Computed values

| formula | case | method | remark | distance between the fluorine solute and its closest scandium neighbor [Å] | distance between the fluorine solute and its closest oxygen neighbor [Å] | V_Vor(F solute) [Å^3] |
|---|---|---|---|---|---|---|
| Al₃Sc(111) / SiO₂(0001) α-quartz (O-terminated) coincidence interface containing interstitial F | most energetically favourable site, 1 impurity atom per 0.87 nm², cell matching 3:4, misorientation 30°, strain on SiO₂ 1.7%/1.7% | r2SCAN | an idealized interface, with no sites tried inside the SiO2; the partner has distorted; a lower structure may exist | 2.03 | 2.64 | 16.2 |